{"formula": "chain-C6 adsorbed on Ru(0001)", "case": "chain-C6: a chain of bare carbon atoms", "xc": "RPBE//rev-vdW-DF2", "remark": "the same calculation in rev-vdW-DF2 missed its lab check", "formation energy relative to CH₄(g) and H₂(g) [eV]": 11.02}